formula, symmetry, case, theory, remark, ²⁷Al Fermi contact coupling A_iso [MHz], axial hyperfine coupling constant b of ²⁷Al with A∥ = a + 2b [MHz]
alpha-Al2O3, R-3c, "F on O's site next to a vacancy of Al, charge -1, spin 1/2, about C1 symmetry, nucleus: Al with 6 O at 1.82 to 2.01 Å, 1.87 Å from the atom with the most spin", PBEsol on HSE06 geometries, the isotropic part lacks core polarization, -15.5, 0.86
wurtzite AlN, P63mc, "vacancy of Al next to interstitial H, charge +1, spin 3/2, about Cs symmetry, nucleus: Al with 4 N at 1.87 to 1.88 Å, 1.88 Å from the atom with the most spin, mean of 2 alike, the lower in isotropic coupling's size of 2 such", DFT-HSE06, a state with opposed spins is lower; the ground state is unsure; the isotropic part lacks core polarization, -9.34, 0.42